[a collision-limit estimate on r²SCAN-D4//PBE0-D3(BJ)] the gas-phase reaction Ru(Me-amd)2 → Ru(Me-amd) + Me-amd, Me-amd: N,N'-dimethylacetamidinato (remark: not checked against measurements; a ground state's spin is unsure): log10 of an upper bound on the high-pressure rate constant in s⁻¹ at 200 °C = -27.3, log10 of an upper bound on the high-pressure rate constant in s⁻¹ at 300 °C = -18.9, log10 of an upper bound on the high-pressure rate constant in s⁻¹ at 400 °C = -13.0
[DD-PBE0 on HSE06 geometries] monoclinic hafnium dioxide, O-site F adjacent to an O-site vacancy (F_O–V_O), charge 0, spin 1/2, on the O site with 4 Hf at a mean 2.20 Å and the O site with 3 Hf at a mean 2.08 Å, about C1 symmetry, nucleus: Hf with 6 O at 2.08 to 2.23 Å, 3.28 Å from the atom with the most spin (remark: hardly checked against measurements for such a metal; the orbital term is left out, and may be large; the isotropic part lacks core polarization): ¹⁷⁷Hf isotropic hyperfine parameter a_iso = -21.0 MHz, ¹⁷⁷Hf anisotropic hyperfine parameter b (A∥ = a + 2b) = 6.49 MHz
[CCSD(T)//ωB97X-D3(BJ)] dissociative attachment process e + SiFClBr → Cl⁻ + SiFBr in the gas phase (remark: not checked against measurements): 0 K thermochemical limit for the reaction = -0.80 eV
[TASK] a Si dangling bond (backed by two Si and one O) near the interface of HfO2/SiO2 on Si(001) (model 2), 0.6 Å into the Si from interface 4, the lower (001) face of Si against SiO2 (remark: one site in one model; one charge is only metastable; the same calculation in HSE06 failed its lab check): thermodynamic charge-state transition energy (+1/0) from the top of the silicon valence band = -0.22 eV
[binary-encounter-Bethe (BEB) theory on Hartree-Fock orbitals with an ωB97M-V threshold] gaseous MoBr(CO)3, name: bromotricarbonylmolybdenum (remark: not checked against measurements; Hartree-Fock's electronic state may differ from DFT's): peak electron-impact TICS = 15.7 Å², electron energy at the peak of the ionisation cross section = 82 eV
[scalar-relativistic r²SCAN] vanadium–mercury neutral-atom pair in isolation, most stable electronic state found, E = 0 for the dissociated atoms (remark: not checked against measurements; r2SCAN's free V atom has a configuration that isn't the lowest in CCSD(T)): interatomic potential energy U(r) at r = 1.6 Å = 14.81 eV, interatomic potential energy U(r) at r = 1.8 Å = 6.507 eV, interatomic potential energy U(r) at r = 2 Å = 2.638 eV, interatomic potential energy U(r) at r = 2.2 Å = 0.849 eV, interatomic potential energy U(r) at r = 2.4 Å = 0.006 eV, interatomic potential energy U(r) at r = 2.6 Å = -0.323 eV
[RPBE-D3(0) on r²SCAN+rVV10 geometries] single CO molecule on freestanding graphene with a pore formed by removing one six-carbon ring and substituting N for the 6 edge atoms (remark: r2SCAN+rVV10 missed its lab check on the few such cases measured): physisorption energy (negative if bound) = -0.191 eV
[r2SCAN meta-GGA] diamond cubic Si [Fd-3m], Al on Si's site next to interstitial F, in its lowest form at each charge: relaxation volume ΔV_rel of the 0 charge state = 17.4 Å^3, strain derivative of the formation energy in charge state 0 under tensile biaxial strain in the (001) plane = -133 meV/%, dE_f/dε for uniaxial stress ∥ [110] (ε > 0 in tension, q = 0, min. over orientations) = -95 meV/%, highest slope of formation energy vs. tensile strain among defect orientations, uniaxial stress along [110], charge 0 = -30 meV/%
[HSE06 on r²SCAN geometries] Bi-doped SiGe (F-43m, 6.25% of Si sites substituted, 1.5×10²¹ cm⁻³), non-SOC calculation, ordered alloy host at its undoped r2SCAN lattice constants, periodic neutral impurity array (remark: not checked against measurements): carrier group velocity at the Fermi surface divided by that of the pristine host band, corrected for the array's zone folding = 1, unfolded spectral weight at the Fermi level = 76 %, site-projected band weight on Bi (Fermi surface) = 10 %, contribution of the replaced host atom to the band at the Fermi surface before doping = 3.0 %
[r²SCAN on HSE06 geometries] α-Al2O3 [R-3c], interstitial O next to interstitial O, charge +1, spin 1/2, about C1 symmetry, nucleus: Al with 6 O at 1.77 to 1.98 Å, 1.77 Å from the atom with the most spin (remark: the isotropic part lacks core polarization): ²⁷Al isotropic hyperfine coupling constant = -19.7 MHz, ²⁷Al anisotropic hyperfine constant b (A∥ = a + 2b) = 1.06 MHz
[HSE06 hybrid DFT] N-decorated O vacancy near the interface of amorphous Al2O3 on amorphous InGaZnO4, a-Al2O3 side of interface 2, d = 2.0 Å (remark: one site in one model; its depth differs with its charge; this method missed its lab check): +2/+1 CTL referenced to the VBM of amorphous InGaZnO4 = 1.32 eV
[RPBE//rev-vdW-DF2] elementary step *COOH → *CO2 + *H on the Ni/Si-terminated (010) facet of NiSi in the cell setting with b < a < c (remark: not checked against measurements): reaction energy with each species adsorbed separately = -0.55 eV
[optB88-vdW//rev-vdW-DF2] the reaction Ru(dmpd)2(g) → Ru(s) + 17/2 C(s) + 11/2 CH4(g), dmpd: 2,4-dimethylpentadienyl (remark: this method missed its lab check, putting depositions too far uphill): reaction energy without zero-point or thermal corrections = -5.76 eV, reaction Gibbs energy at 200 °C with all gaseous species at partial pressures of 1 bar = -8.85 eV, reaction Gibbs energy at 300 °C with all gaseous species at partial pressures of 1 bar = -9.42 eV, reaction Gibbs energy at 400 °C with all gaseous species at partial pressures of 1 bar = -9.97 eV
[RPBE on r²SCAN+rVV10 geometries] In single atom on pristine 1T-phase PtSe2 monolayer, free-standing (remark: the same calculation in r2SCAN+rVV10 missed its lab check; may not be converged): E_bind at the most favourable binding site, free-atom reference, positive when bound = 0.99 eV, relative energy of the permeation transition state (reference: isolated atom) = 1.01 eV
[DD-r²SCAN] wurtzite gallium(III) nitride, W at an interstitial site (W_i), net spin moment: 0 μB for charge +6, 1 μB for charge +5, metastable defect configuration for charge +5 (remark: the same atoms are lower as another defect; an unsure charge correction; such barriers missed their lab check, and real ones can be far lower): electron capture barrier from Marcus theory (initial charge state +6) = 1.89 eV, classical activation energy for hole capture at charge +5, from the CC diagram = 0.03 eV, activation barrier for capture of a hole at charge +5, Marcus model = 0.03 eV
[PBE0-D3(BJ)//ωB97X-D3(BJ)] gaseous Ga(CH2tBu)Cl2, name: dichloro(neopentyl)gallium (remark: not checked against measurements): AIE = 9.30 eV, adiabatic EA = 1.16 eV, vertical photodetachment energy of the anion = 2.32 eV